At the rev-vdW-DF2 level, the splitting of surface-bound ZnCl into adsorbed zinc and chlorine atoms on Mo(110) shows a r(Zn···Cl) of the scissile bond in the transition structure of 2.83 Å, an absolute value of the transition-state imaginary frequency, frozen slab of 81 cm^-1, a q_Bader(ads) at the TS of -0.52 e and a ZPE(TS) − ZPE(reactant state) of -0.01 eV.